DFT results

Within r²SCAN, a cadmium-for-copper substitution (next to 4 Ag, 4 Co and 4 Cu) in Cu3AgCo (I4mm) (1 in 15) is found to have an electronic density of states near the Fermi level (within about 0.4 eV) of 0.444 states/eV per atom, a spin polarization P close to the Fermi level of -43.62 %, a total magnetic moment per cell of 8.676 μ_B and a largest on-site spin moment of 1.845 μ_B.